At the r²SCAN level, ordered Ga0.2Al0.8P0.4As0.6 (11-20) [#160] (t_film = 7.9 Å) shows a VBM depth below vacuum of 5.69 eV.
According to PBEsol, Pb4SnS5 (11-20) [#166] (t_film = 4.2 Å) has a VBM depth below vacuum of 4.68 eV.